DFT results

near-interface dangling-bond defect on a Si atom bonded to three C atoms, in SiO₂ on the polar (0001)/(000-1) surfaces of 4H-SiC, 0.8 Å into the 4H-SiC from interface 1, the Si face, (0001), of 4H-SiC against SiO2, total charge 0, reaction: Si• + H2S → Si-SH + H; HISS (remark: one path at one site in one model; not checked against measurements); formation energy of the initial state from the neutral dangling bond and gas-phase H₂S 0.77 eV; EFS relative to neutral DB + H₂S(g) 2.37 eV